DFT results

Task: estimate the PBEsol result for Cs2GeCl6 (Fm-3m) (-1.5% biaxial strain in the (001) plane).
Answer: strain energy 1.018 meV per atom and ⟨σ∥⟩ (tension positive) -0.307 GPa

Q: What does MACE-MPA-0 (machine-learned potential) give for Mg2AsI (R3m, #160) (uniaxial ε_[11-20] = +3%, ε⊥ = 0)?
A: The strain energy is 5.587 meV per atom and the uniaxial normal stress (compression negative) is 1.797 GPa.

Task: estimate the PET-OMat-S (machine-learned potential) result for zinc(II) selenide (ZnSe) ((111) biaxial strain, ε = +2%).
Answer: strain energy 6.838 meV per atom and ⟨σ∥⟩ (tension positive) 2.245 GPa

Task: estimate the CHGNet 0.3.0 (machine-learned potential) result for NiAgIn (P3m1, #156) (uniaxial strain ε = -2% along [1-100]).
Answer: strain energy -0.230 meV per atom and uniaxial normal stress (compression negative) -0.044 GPa

Task: estimate the r2SCAN result for NbTi3O8 (P2/m, #10) (+2% biaxial strain parallel to (010), zero out-of-plane strain).
Answer: strain energy 12.05 meV per atom and ⟨σ∥⟩ (tension positive) 8.919 GPa

Task: estimate the PBE result for copper barium tin selenide (BaCu2SnSe4) (Ama2, #40) ((001) biaxial strain, ε = -2%).
Answer: strain energy 5.371 meV per atom and ⟨σ∥⟩ (tension positive) -1.537 GPa

Task: estimate the PET-OMat-S+D3(BJ) (machine-learned potential) result for LiBiTeO6 (Imma, #74) ((001) biaxial strain, ε = +0.5%).
Answer: strain energy 0.459 meV per atom and ⟨σ∥⟩ (tension positive) 0.901 GPa

Task: estimate the rSCAN result for Ge3Si (P3m1) (-1.5% uniaxial strain along [0001]).
Answer: strain energy 2.983 meV per atom and uniaxial normal stress (compression negative) -2.873 GPa

Task: estimate the PET-OMAD-S (machine-learned potential) result for SnSiC2 (R3m) (+0.8% biaxial strain in the (0001) plane).
Answer: strain energy 1.865 meV per atom and ⟨σ∥⟩ (tension positive) 2.894 GPa

Task: estimate the SevenNet-0 (machine-learned potential) result for HfZrNb2O8 (P-4m2) (+3% biaxial strain in the (001) plane, other dimensions held).
Answer: strain energy 27.62 meV per atom and ⟨σ∥⟩ (tension positive) 12.33 GPa

Q: What does PET-MAD-S 1.6 (machine-learned potential) give for cubic tungsten(VI) oxide (uniaxial ε_[111] = +3%, ε⊥ = 0)?
A: The strain energy is 11.26 meV per atom and the uniaxial normal stress (compression negative) is 8.780 GPa.

Task: estimate the PET-OMAD-S+D3(BJ) (machine-learned potential) result for HfSnSSe3 (P3m1) (+3% biaxial strain in the (0001) plane).
Answer: strain energy 15.74 meV per atom and ⟨σ∥⟩ (tension positive) 3.636 GPa

Q: What does rigid-ion Morse (force field) give for SrCaZrTiO6 (I-4, #82) (uniaxial strain ε = -1% along [100])?
A: The strain energy is 0.823 meV per atom and the uniaxial normal stress (compression negative) is -2.082 GPa.

Task: estimate the PBEsol result for a sheet of ZrSnS2Se2 (+2% biaxial strain in its plane).
Answer: strain energy 6.520 meV per atom and mean normal membrane stress (tension positive) 1.317 N/m

Q: What does GFN1-xTB (tight binding) give for ordered WSe1.75Te0.25 (P3m1, #156) ((0001) biaxial strain, ε = -4.5%)?
A: The strain energy is 54.01 meV per atom and the ⟨σ∥⟩ (tension positive) is -11.24 GPa.

Q: What does Stillinger-Weber (force field) give for ordered Cd0.5Zn0.5S (P-4m2, #115) (uniaxial ε_[110] = +2%, ε⊥ = 0)?
A: The strain energy is 3.072 meV per atom and the uniaxial normal stress (compression negative) is 2.183 GPa.